Relaxed structures from a DFT study of C on Si's site near the interface of Al2O3 on 4H-SiC(0001)

They can include metastable forms and reference structures, such as a clean host or a free molecule. Learned potentials proposed many of the starting structures, and made any amorphous part.

A periodic cell (Al50C76H4O81Si74, charge +1, net moment 1 μB), relaxed in r2SCAN:
285
Lattice="11.0974 0 0 -0.4268 11.0892 0 0.2194 0.2714 24.2736" pbc="T T T"
C 8.164 0.78 0.116
C 10.317 3.07 0.21
C 7.315 3.722 0.217
C 3.209 7.713 0.194
C 0.376 8.214 0.205
C 5.558 9.62 0.175
C 0.032 0.082 0.284
C 5.161 1.54 0.309
C 4.369 4.629 0.343
C 8.604 8.865 0.251
C 2.556 10.532 0.265
C 2.246 2.404 0.378
C 1.266 5.237 0.363
C 9.412 5.973 0.419
C 6.254 6.527 0.355
Si 6.479 0.265 0.802
Si 8.611 2.492 0.791
Si 6.811 8.353 0.825
Si 0.466 1.846 0.864
Si 5.641 3.261 0.887
Si 7.713 5.399 0.932
Si 1.628 7.006 0.861
Si 3.901 9.264 0.901
Si 0.852 9.899 0.877
Si 8.969 10.654 0.855
Si 3.479 1.102 0.984
Si 2.649 4.112 1.037
Si 10.679 4.725 1.048
C 5.001 5.903 0.976
Si 9.87 7.69 0.988
C 4.766 6.166 2.516
C 6.464 0.278 2.719
C 8.599 2.501 2.722
C 6.905 8.422 2.716
C 3.471 1.044 2.823
C 0.492 1.789 2.762
C 5.609 3.237 2.768
C 7.737 5.446 2.798
C 1.748 6.953 2.756
C 9.874 7.688 2.839
C 3.883 9.184 2.762
C 0.91 9.912 2.767
C 9.015 10.647 2.75
C 2.607 4.005 2.862
C 10.712 4.725 2.876
Si 5.189 7.918 3.306
Si 1.752 0.543 3.415
Si 9.871 1.282 3.389
Si 6.9 1.997 3.379
Si 3.909 2.768 3.445
Si 9.003 4.208 3.442
Si 6.042 4.95 3.394
Si 3.052 5.737 3.368
Si 8.161 7.186 3.415
Si 2.179 8.678 3.402
Si 10.295 9.425 3.416
Si 7.313 10.147 3.38
Si 4.342 10.893 3.414
Si 0.901 3.493 3.463
Si 0.056 6.46 3.46
C 5.172 7.915 5.228
C 1.758 0.542 5.301
C 9.871 1.285 5.289
C 6.885 2.01 5.279
C 3.902 2.76 5.317
C 0.909 3.495 5.332
C 9.007 4.227 5.32
C 6.016 4.983 5.279
C 3.06 5.734 5.271
C 0.059 6.455 5.33
C 8.159 7.193 5.297
C 2.185 8.674 5.291
C 10.298 9.423 5.3
C 7.307 10.145 5.275
C 4.327 10.889 5.295
Si 6.459 0.286 5.92
Si 3.468 1.03 5.929
Si 0.48 1.768 5.941
Si 8.584 2.503 5.935
Si 5.612 3.25 5.923
Si 2.623 4.001 5.929
Si 7.732 5.472 5.928
Si 4.751 6.216 5.921
Si 1.77 6.951 5.934
Si 9.869 7.696 5.931
Si 6.874 8.422 5.909
Si 3.897 9.157 5.909
Si 0.908 9.904 5.931
Si 9.012 10.649 5.921
Si 10.721 4.727 5.952
C 6.449 0.286 7.8
C 3.469 1.035 7.807
C 0.484 1.767 7.82
C 8.577 2.509 7.819
C 5.616 3.262 7.805
C 2.621 3.998 7.813
C 10.721 4.727 7.828
C 7.737 5.477 7.805
C 4.752 6.216 7.806
C 1.766 6.94 7.817
C 9.867 7.697 7.804
C 6.87 8.425 7.798
C 3.895 9.163 7.805
C 0.913 9.896 7.812
C 9.009 10.651 7.802
Si 8.144 0.78 8.445
Si 5.181 1.531 8.429
Si 2.196 2.269 8.447
Si 10.288 2.993 8.446
Si 4.331 4.489 8.441
Si 9.443 5.979 8.449
Si 8.578 8.924 8.439
Si 10.727 11.123 8.439
Si 7.317 3.768 8.46
Si 1.334 5.217 8.46
Si 6.462 6.701 8.458
Si 3.469 7.442 8.454
Si 0.479 8.168 8.45
Si 5.598 9.652 8.46
Si 2.615 10.403 8.451
C 8.12 0.776 10.339
C 5.179 1.547 10.299
C 10.274 2.982 10.327
C 4.33 4.483 10.334
C 9.458 5.996 10.319
C 6.468 6.697 10.344
C 0.485 8.157 10.345
C 8.573 8.932 10.317
C 10.729 11.111 10.321
C 2.201 2.276 10.355
C 7.325 3.792 10.373
C 1.331 5.2 10.363
C 3.458 7.438 10.352
C 5.585 9.648 10.365
C 2.613 10.417 10.357
Si 0.479 1.756 10.909
Si 8.555 2.498 10.906
Si 5.624 3.263 10.926
Si 2.626 3.999 10.95
Si 8.998 10.651 10.914
Si 6.405 0.287 10.984
Si 3.491 1.062 10.962
Si 10.694 4.724 10.951
Si 7.789 5.536 11.041
Si 4.765 6.214 10.951
Si 1.753 6.914 10.969
Si 9.858 7.718 10.966
Si 6.874 8.418 11.001
Si 3.878 9.159 10.964
Si 0.908 9.877 10.955
H 0.513 1.709 12.384
H 4.731 6.186 12.442
O 10.589 4.678 12.536
O 9.073 10.738 12.549
O 6.176 0.336 12.614
O 3.631 1.155 12.641
O 8.43 2.441 12.567
O 5.61 3.199 12.598
O 2.772 4.018 12.631
O 1.833 6.868 12.634
O 9.747 7.9 12.62
O 6.91 8.284 12.6
O 3.748 9.253 12.618
O 0.885 9.681 12.601
O 8.011 5.698 12.675
Al 4.245 10.829 13.478
Al 4.014 2.917 13.564
Al 8.115 7.435 13.564
Al 9.354 4.134 13.667
Al 2.001 8.493 13.68
Al 10.165 9.448 13.695
Al 9.562 1.063 13.752
Al 6.905 2.378 13.762
Al 2.545 5.441 13.926
O 10.323 2.64 14.137
O 10.484 11.139 14.41
O 7.959 1.04 14.612
O 5.141 1.972 14.643
O 7.737 3.783 14.601
O 8.698 8.921 14.623
O 2.708 10.158 14.61
O 3.93 4.417 14.726
O 2.863 7.105 14.734
O 0.464 8.767 14.786
O 2.037 1.707 14.889
Al 1.095 11.083 14.877
O 1.261 4.575 14.965
Al 0.702 2.826 15.057
O 9.756 5.25 15.068
O 5.142 10.482 15.145
O 7.613 6.835 15.244
Al 7.931 5.153 15.737
Al 6.682 11.193 15.784
Al 0.136 5.516 15.982
Al 3.813 9.637 16.071
Al 4.734 1.397 16.248
Al 8.143 8.393 16.223
Al 4.434 4.42 16.412
Al 2.834 7.185 16.49
O 10.949 2.409 16.637
Al 0.363 8.635 16.611
O 0.58 10.699 16.625
O 0.973 6.908 16.653
O 6.225 4.407 16.754
O 4.526 8.024 16.812
O 6.392 1.394 16.902
O 2.306 8.905 16.875
O 7.361 10.025 16.907
O 3.469 11.142 17.047
O 4.044 2.8 17.132
O 9.693 8.465 17.169
O 8.862 5.074 17.341
O 3.25 5.56 17.274
Al 0.219 0.963 17.565
O 0.33 4.725 17.643
Al 6.849 2.968 17.676
O 7.281 7.456 17.722
Al 10.026 3.586 17.75
Al 1.91 10.472 17.865
O 8.523 2.627 18.085
Al 5.62 7.8 18.185
O 1.828 1.133 18.392
Al 1.863 5.202 18.408
Al 8.624 6.487 18.381
Al 3.265 2.152 18.573
O 0.559 9.086 18.631
O 9.648 11.228 18.556
Al 7.11 10.325 18.687
O 5.525 9.499 18.883
Al 9.875 9.09 18.989
O 10.622 2.63 19.238
O 2.373 3.594 19.208
O 6.165 3.47 19.344
Al 9.143 1.476 19.402
O 2.668 10.048 19.381
O 4.58 1.228 19.492
O 5.346 6.476 19.508
O 9.778 7.262 19.466
O 7.353 0.824 19.566
O 8.156 9.302 19.629
Al 4.297 10.513 19.643
O 1.684 6.459 19.698
O 8.097 5.53 19.799
Al 1.755 8.439 19.827
Al 6.444 5.118 19.943
Al 1.006 2.864 20.107
Al 5.941 2.059 20.439
O 3.362 8.168 20.596
Al 9.377 6.305 20.963
Al 4.398 6.914 21.005
O 10.172 9.697 20.972
O 1.527 1.422 21.08
O 9.623 1.168 21.201
O 0.659 4.205 21.184
Al 1.479 5.834 21.437
Al 8.479 9.164 21.423
O 4.517 10.361 21.416
Al 11.163 0.269 21.478
O 1.338 9.129 21.51
O 4.489 2.634 21.61
O 3.428 5.526 21.645
O 7.22 2.336 21.792
O 6.367 5.102 21.807
O 10.984 6.865 21.756
O 8.18 7.367 21.795
O 5.637 7.864 21.931
O 9.225 4.693 22.027
Al 3.001 9.427 21.966
O 7.25 10.36 21.972
Al 3.034 1.543 22.113
Al 8.267 0.935 22.372
Al 7.651 3.941 22.518
Al -0.037 8.56 22.52
Al 5.731 9.614 22.48
Al 4.081 4.172 22.64
Al 6.762 6.736 22.645
Al 10.826 4.207 22.724
O 2.757 11.037 23.016
O 0.355 0.284 23.138
O 3.388 8.148 23.129
O 9.318 9.132 23.125
O 2.723 2.927 23.193
O 1.204 5.264 23.221
H 5.368 1.802 23.489
H 9.694 6.292 23.607

A periodic cell (Al50C76H4O81Si74, charge +2), relaxed in r2SCAN:
285
Lattice="11.0974 0 0 -0.4268 11.0892 0 0.2194 0.2714 24.2736" pbc="T T T"
C 8.161 0.779 0.112
C 3.058 7.862 0.107
C 10.313 3.07 0.206
C 7.313 3.721 0.215
C 0.364 8.227 0.212
C 8.598 8.862 0.249
C 5.555 9.617 0.16
C 2.533 10.548 0.235
C 0.023 0.085 0.28
C 5.159 1.539 0.303
C 2.244 2.409 0.37
C 4.371 4.64 0.35
C 1.266 5.229 0.351
C 9.412 5.973 0.418
C 6.242 6.518 0.36
Si 6.482 0.269 0.802
Si 8.61 2.49 0.792
Si 6.81 8.348 0.833
Si 0.462 1.847 0.861
Si 5.651 3.251 0.892
Si 7.721 5.39 0.936
Si 1.575 6.989 0.881
Si 3.907 9.321 0.905
Si 0.836 9.912 0.882
Si 8.963 10.654 0.855
Si 3.477 1.114 0.981
Si 2.651 4.109 1.044
Si 10.673 4.718 1.049
C 5.042 5.855 1.005
Si 9.855 7.688 1
C 4.761 6.165 2.499
C 6.461 0.275 2.715
C 8.595 2.501 2.72
C 6.903 8.422 2.716
C 9.012 10.646 2.748
C 3.468 1.04 2.817
C 0.489 1.788 2.758
C 5.606 3.236 2.767
C 7.734 5.446 2.797
C 1.747 6.951 2.753
C 9.871 7.687 2.843
C 3.878 9.18 2.751
C 0.909 9.914 2.765
C 2.603 4.001 2.862
C 10.71 4.724 2.874
Si 5.192 7.919 3.308
Si 1.749 0.545 3.419
Si 9.869 1.281 3.392
Si 6.899 1.994 3.384
Si 3.905 2.763 3.45
Si 9.002 4.205 3.448
Si 6.05 4.938 3.404
Si 3.047 5.727 3.373
Si 8.159 7.185 3.423
Si 2.173 8.679 3.406
Si 10.291 9.426 3.421
Si 7.313 10.148 3.385
Si 4.34 10.894 3.418
Si 0.896 3.489 3.467
Si 0.049 6.456 3.469
C 5.17 7.914 5.224
C 1.757 0.541 5.3
C 9.87 1.284 5.288
C 6.883 2.008 5.279
C 3.901 2.757 5.316
C 0.907 3.494 5.332
C 9.005 4.226 5.321
C 6.014 4.982 5.279
C 3.059 5.732 5.269
C 0.059 6.454 5.332
C 8.157 7.192 5.299
C 2.184 8.672 5.288
C 10.297 9.423 5.301
C 7.306 10.144 5.275
C 4.325 10.886 5.293
Si 6.458 0.284 5.925
Si 3.466 1.028 5.934
Si 0.478 1.767 5.945
Si 8.583 2.502 5.94
Si 5.61 3.246 5.928
Si 2.621 3.998 5.933
Si 7.732 5.471 5.934
Si 4.749 6.215 5.924
Si 1.769 6.95 5.938
Si 9.868 7.696 5.937
Si 6.873 8.422 5.914
Si 3.896 9.156 5.913
Si 0.907 9.904 5.935
Si 9.011 10.648 5.925
Si 10.72 4.725 5.957
C 6.448 0.285 7.802
C 3.469 1.033 7.808
C 0.483 1.766 7.821
C 8.577 2.507 7.819
C 5.616 3.261 7.806
C 2.621 3.997 7.813
C 10.72 4.726 7.829
C 7.736 5.476 7.806
C 4.752 6.215 7.806
C 1.766 6.939 7.817
C 9.867 7.697 7.805
C 6.868 8.425 7.799
C 3.894 9.161 7.805
C 0.913 9.895 7.812
C 9.009 10.65 7.803
Si 8.143 0.779 8.45
Si 5.18 1.53 8.433
Si 2.196 2.268 8.45
Si 10.288 2.992 8.45
Si 4.331 4.488 8.443
Si 8.578 8.923 8.443
Si 10.726 11.123 8.442
Si 7.318 3.767 8.464
Si 1.334 5.216 8.462
Si 9.443 5.978 8.453
Si 6.461 6.7 8.461
Si 3.469 7.441 8.458
Si 0.479 8.168 8.454
Si 5.597 9.651 8.464
Si 2.615 10.402 8.455
C 8.12 0.775 10.343
C 5.18 1.546 10.302
C 10.275 2.981 10.328
C 4.331 4.483 10.334
C 9.459 5.995 10.32
C 6.468 6.697 10.345
C 0.487 8.157 10.346
C 8.573 8.932 10.319
C 10.73 11.11 10.322
C 2.202 2.275 10.356
C 7.326 3.792 10.374
C 1.332 5.2 10.363
C 3.458 7.437 10.354
C 5.584 9.646 10.369
C 2.613 10.417 10.359
Si 0.48 1.756 10.912
Si 8.556 2.498 10.909
Si 5.626 3.263 10.926
Si 8.999 10.651 10.918
Si 6.405 0.286 10.989
Si 3.491 1.062 10.966
Si 2.627 3.998 10.951
Si 10.695 4.724 10.953
Si 7.79 5.536 11.044
Si 4.766 6.213 10.953
Si 1.754 6.913 10.97
Si 9.86 7.718 10.968
Si 6.875 8.417 11.005
Si 3.877 9.158 10.969
Si 0.909 9.877 10.958
H 0.516 1.707 12.387
H 4.732 6.186 12.444
O 10.594 4.679 12.537
O 6.175 0.33 12.619
O 3.632 1.155 12.645
O 8.433 2.446 12.57
O 5.616 3.2 12.597
O 2.775 4.017 12.63
O 1.837 6.867 12.634
O 9.752 7.9 12.621
O 6.913 8.286 12.604
O 3.739 9.254 12.626
O 0.888 9.683 12.605
O 9.082 10.739 12.552
O 8.013 5.699 12.677
Al 4.242 10.834 13.483
Al 4.024 2.923 13.563
Al 8.12 7.435 13.563
Al 9.359 4.13 13.668
Al 2.015 8.493 13.677
Al 10.173 9.449 13.693
Al 9.569 1.062 13.757
Al 6.909 2.382 13.766
Al 2.549 5.441 13.921
O 10.33 2.639 14.139
O 10.485 11.136 14.425
O 7.964 1.042 14.613
O 5.148 1.98 14.647
O 7.743 3.784 14.606
O 8.709 8.92 14.623
O 2.717 10.157 14.631
O 3.935 4.423 14.721
O 2.866 7.107 14.734
O 0.479 8.773 14.79
O 2.041 1.695 14.908
Al 1.096 11.072 14.886
O 1.269 4.572 14.966
Al 0.71 2.821 15.058
O 9.76 5.251 15.069
O 7.62 6.839 15.247
O 5.132 10.512 15.169
Al 7.937 5.157 15.734
Al 6.692 11.198 15.786
Al 0.143 5.516 15.974
Al 3.814 9.637 16.089
Al 4.74 1.375 16.244
Al 8.156 8.394 16.218
Al 4.439 4.414 16.403
Al 2.845 7.18 16.488
O 10.952 2.406 16.64
Al 0.374 8.634 16.608
O 0.592 10.687 16.641
O 0.982 6.906 16.657
O 6.227 4.411 16.755
O 4.538 8.021 16.797
O 6.396 1.39 16.91
O 2.32 8.898 16.918
O 7.376 10.028 16.904
O 4.046 2.792 17.117
O 3.485 11.128 17.103
O 9.705 8.464 17.172
O 8.863 5.072 17.344
O 3.258 5.558 17.276
Al 0.222 0.956 17.557
O 0.329 4.724 17.638
Al 6.854 2.969 17.662
Al 10.025 3.585 17.743
O 7.299 7.463 17.724
Al 1.904 10.464 17.907
O 8.525 2.62 18.076
Al 5.635 7.802 18.163
O 1.821 1.137 18.405
Al 1.862 5.198 18.393
Al 8.641 6.491 18.377
Al 3.263 2.159 18.556
O 0.567 9.091 18.646
O 9.657 11.226 18.565
Al 7.12 10.327 18.679
O 5.531 9.501 18.865
Al 9.877 9.097 18.98
O 10.614 2.638 19.243
O 2.375 3.598 19.204
O 6.179 3.469 19.338
Al 9.145 1.481 19.396
O 4.58 1.252 19.488
O 5.367 6.47 19.489
O 9.78 7.274 19.477
O 2.654 10.081 19.46
O 7.353 0.822 19.573
O 8.165 9.313 19.634
Al 4.309 10.546 19.587
O 1.675 6.448 19.699
O 8.111 5.532 19.799
Al 1.744 8.392 19.816
Al 6.46 5.111 19.924
Al 1.007 2.861 20.094
Al 5.952 2.06 20.427
O 3.379 8.152 20.553
Al 9.364 6.308 20.965
Al 4.406 6.889 20.958
O 10.187 9.699 20.993
O 1.524 1.428 21.088
O 9.621 1.176 21.205
O 0.659 4.196 21.186
Al 1.466 5.825 21.433
Al 8.486 9.165 21.42
O 4.545 10.371 21.379
Al 11.157 0.283 21.479
O 1.35 9.057 21.511
O 4.496 2.64 21.608
O 3.429 5.535 21.65
O 7.216 2.334 21.795
O 6.355 5.097 21.8
O 10.966 6.851 21.769
O 8.15 7.371 21.792
Al 3.011 9.473 21.831
O 9.215 4.694 22.032
O 5.581 7.851 21.967
O 7.26 10.357 21.976
Al 3.038 1.558 22.099
Al 8.264 0.938 22.367
Al 7.645 3.938 22.513
Al -0.048 8.559 22.51
Al 5.74 9.62 22.458
Al 4.099 4.175 22.626
Al 6.742 6.727 22.642
Al 10.816 4.202 22.715
O 2.767 11.03 22.997
O 3.302 8.188 23.109
O 9.314 9.116 23.129
O -0.061 11.347 23.138
O 2.734 2.934 23.193
O 1.202 5.259 23.22
H 5.369 1.807 23.483
H 9.693 6.293 23.606

A periodic cell (Al50C76H4O81Si74, charge +4), relaxed in r2SCAN:
285
Lattice="11.0974 0 0 -0.4268 11.0892 0 0.2194 0.2714 24.2736" pbc="T T T"
C 4.149 4.159 0.027
C 8.163 0.81 0.118
C 10.294 3.076 0.207
C 7.255 3.769 0.198
C 4.481 5.427 0.199
C 6.436 6.793 0.164
C 3.583 7.545 0.176
C 0.484 8.16 0.189
C 5.6 9.662 0.168
C 0.052 0.037 0.262
C 5.149 1.485 0.311
C 2.155 2.257 0.338
C 1.279 5.205 0.342
C 4.892 6.639 0.295
C 8.719 8.914 0.254
C 2.582 10.442 0.267
C 9.396 5.989 0.411
Si 6.483 0.273 0.802
Si 8.575 2.54 0.781
Si 1.787 6.972 0.817
Si 6.903 8.48 0.795
Si 0.401 1.821 0.876
Si 5.625 3.185 0.858
Si 7.643 5.489 0.884
Si 3.959 9.247 0.897
Si 0.881 9.852 0.879
Si 8.973 10.711 0.872
Si 3.463 1.036 0.971
Si 2.514 3.959 1.006
Si 10.66 4.744 1.024
Si 9.943 7.682 0.981
C 6.453 0.309 2.727
C 8.574 2.535 2.718
C 5.554 3.304 2.742
C 1.814 6.953 2.741
C 6.889 8.431 2.717
C 3.457 1.037 2.816
C 0.473 1.794 2.765
C 2.629 4.021 2.832
C 7.664 5.503 2.776
C 9.892 7.698 2.834
C 3.896 9.168 2.77
C 0.909 9.909 2.769
C 9.005 10.663 2.755
C 10.695 4.745 2.861
Si 1.739 0.544 3.419
Si 9.846 1.311 3.402
Si 6.883 2.038 3.381
Si 3.891 2.762 3.446
Si 8.968 4.243 3.429
Si 8.163 7.212 3.414
Si 5.199 7.994 3.444
Si 2.183 8.685 3.414
Si 10.295 9.435 3.42
Si 7.298 10.179 3.401
Si 4.34 10.908 3.425
Si 0.877 3.51 3.463
Si 6.011 4.985 3.467
Si 3.034 5.74 3.482
Si 0.072 6.468 3.453
C 1.746 0.554 5.302
C 9.855 1.307 5.293
C 6.866 2.036 5.277
C 3.889 2.771 5.318
C 0.901 3.51 5.328
C 8.993 4.254 5.31
C 6.009 4.995 5.321
C 3.039 5.735 5.333
C 0.061 6.472 5.325
C 8.154 7.213 5.299
C 5.172 7.949 5.304
C 2.182 8.683 5.301
C 10.289 9.441 5.302
C 7.299 10.166 5.287
C 4.316 10.902 5.302
Si 6.448 0.306 5.927
Si 3.454 1.041 5.937
Si 0.467 1.781 5.943
Si 8.567 2.529 5.936
Si 5.594 3.258 5.945
Si 10.71 4.746 5.948
Si 7.73 5.495 5.944
Si 9.866 7.714 5.932
Si 6.888 8.446 5.941
Si 3.879 9.185 5.945
Si 0.898 9.919 5.938
Si 9.006 10.668 5.928
Si 2.608 3.995 5.958
Si 4.743 6.229 5.968
Si 1.753 6.972 5.963
C 6.442 0.302 7.804
C 3.459 1.046 7.812
C 0.477 1.782 7.821
C 8.566 2.527 7.818
C 5.603 3.273 7.819
C 2.611 4.005 7.83
C 10.712 4.741 7.825
C 7.73 5.494 7.816
C 4.743 6.228 7.834
C 1.757 6.954 7.836
C 9.863 7.712 7.804
C 6.87 8.442 7.816
C 3.884 9.178 7.826
C 0.906 9.909 7.817
C 9.005 10.667 7.807
Si 5.167 1.544 8.444
Si 10.719 11.142 8.45
Si 8.134 0.798 8.453
Si 2.185 2.279 8.464
Si 10.275 3.01 8.45
Si 7.302 3.785 8.476
Si 4.318 4.5 8.467
Si 1.322 5.23 8.475
Si 9.433 5.998 8.458
Si 6.451 6.719 8.477
Si 3.456 7.458 8.48
Si 0.468 8.187 8.466
Si 8.575 8.943 8.454
Si 5.589 9.672 8.473
Si 2.602 10.419 8.469
C 8.118 0.787 10.34
C 5.175 1.552 10.305
C 10.271 2.988 10.325
C 9.45 6.01 10.32
C 0.482 8.166 10.348
C 8.572 8.945 10.324
C 10.732 11.121 10.326
C 2.2 2.279 10.362
C 7.314 3.806 10.38
C 4.322 4.489 10.351
C 1.324 5.206 10.37
C 6.459 6.71 10.351
C 3.455 7.444 10.367
C 5.584 9.658 10.365
C 2.61 10.423 10.363
Si 0.484 1.761 10.929
Si 8.558 2.506 10.926
Si 9.008 10.659 10.937
Si 6.415 0.29 11.004
Si 3.493 1.057 10.983
Si 5.62 3.262 10.961
Si 2.624 3.997 10.977
Si 10.693 4.723 10.962
Si 4.765 6.213 10.983
Si 1.753 6.915 10.993
Si 9.867 7.72 10.989
Si 6.884 8.425 11.022
Si 3.884 9.159 10.989
Si 0.914 9.876 10.978
Si 7.789 5.541 11.064
H 0.518 1.719 12.399
O 10.556 4.685 12.536
H 4.741 6.193 12.469
O 6.184 0.34 12.62
O 3.629 1.139 12.646
O 8.427 2.46 12.571
O 5.594 3.189 12.617
O 2.759 4.009 12.643
O 1.829 6.868 12.642
O 9.749 7.902 12.626
O 6.905 8.302 12.613
O 3.772 9.257 12.626
O 0.896 9.672 12.609
O 9.077 10.748 12.559
O 7.986 5.73 12.678
Al 4.259 10.827 13.507
Al 3.973 2.877 13.609
Al 8.112 7.447 13.584
Al 9.362 4.102 13.697
Al 2.002 8.476 13.711
Al 10.193 9.432 13.725
Al 9.585 1.043 13.786
Al 6.902 2.371 13.779
Al 2.56 5.428 13.953
O 10.348 2.626 14.127
O 10.529 11.13 14.404
O 7.973 1.034 14.609
O 5.143 1.927 14.638
O 7.741 3.776 14.601
O 8.701 8.93 14.619
O 2.718 10.153 14.61
O 3.936 4.396 14.73
O 2.882 7.094 14.733
O 2.087 1.746 14.845
O 0.469 8.715 14.784
Al 1.141 11.119 14.881
O 1.264 4.577 14.959
Al 0.725 2.834 15.056
O 9.761 5.245 15.06
O 5.163 10.457 15.145
O 7.621 6.837 15.246
Al 7.926 5.15 15.737
Al 6.701 11.176 15.777
Al 0.137 5.514 15.98
Al 3.836 9.615 16.076
Al 8.155 8.392 16.221
Al 4.759 1.375 16.258
Al 4.456 4.412 16.412
Al 2.861 7.167 16.493
O 10.971 2.388 16.619
Al 0.395 8.611 16.605
O 0.618 10.708 16.61
O 6.247 4.404 16.749
O 1 6.885 16.663
O 4.547 8.004 16.806
O 6.417 1.377 16.895
O 2.326 8.888 16.87
O 7.386 10.017 16.9
O 3.482 11.123 17.042
O 4.074 2.788 17.118
O 9.719 8.462 17.138
O 8.876 5.051 17.322
O 3.272 5.541 17.264
Al 0.243 0.952 17.56
O 0.34 4.698 17.627
Al 6.867 2.957 17.657
Al 10.035 3.566 17.729
O 7.315 7.453 17.72
Al 1.926 10.458 17.866
O 8.536 2.603 18.065
Al 5.645 7.773 18.172
Al 8.662 6.473 18.347
O 1.848 1.133 18.395
Al 1.877 5.177 18.376
Al 3.3 2.137 18.554
O 0.583 9.082 18.611
O 9.685 11.211 18.56
Al 7.121 10.31 18.668
Al 9.899 9.074 18.93
O 5.551 9.472 18.874
O 10.627 2.611 19.22
O 2.4 3.572 19.201
O 6.186 3.446 19.343
O 4.628 1.188 19.418
Al 9.158 1.461 19.378
O 9.838 7.246 19.409
O 2.679 10.023 19.386
O 5.373 6.431 19.469
O 7.369 0.807 19.57
O 8.204 9.32 19.603
Al 4.313 10.482 19.613
O 1.685 6.435 19.661
O 8.151 5.513 19.77
Al 1.786 8.396 19.789
Al 6.493 5.101 19.903
Al 1.028 2.803 20.058
Al 5.974 1.991 20.377
O 3.4 8.113 20.559
Al 9.445 6.281 20.893
O 1.482 1.323 21.037
Al 4.448 6.865 20.977
O 10.219 9.669 21.003
O 9.607 1.161 21.2
O 0.699 4.142 21.169
Al 1.487 5.8 21.375
Al 8.511 9.195 21.374
O 4.512 10.365 21.399
Al 11.132 0.253 21.455
O 1.385 9.027 21.499
O 4.36 2.471 21.552
O 3.414 5.467 21.587
O 11.022 6.804 21.742
O 8.329 7.415 21.703
O 7.175 2.336 21.797
O 6.443 5.172 21.77
O 5.735 7.892 21.783
Al 3.042 9.343 21.937
O 9.241 4.676 22.017
O 7.274 10.353 21.981
Al 2.966 1.352 22.073
Al 8.244 0.947 22.355
Al 3.796 3.937 22.435
Al 5.735 9.601 22.446
Al 7.636 3.963 22.481
Al 6.903 6.823 22.487
Al -0.003 8.508 22.475
Al 10.838 4.17 22.687
O 2.738 10.917 23.035
O 0.317 0.264 23.145
O 2.518 2.712 23.149
O 3.617 8.183 23.106
O 1.247 5.205 23.202
O 9.356 9.134 23.154
H 5.359 1.774 23.49
H 9.68 6.3 23.597
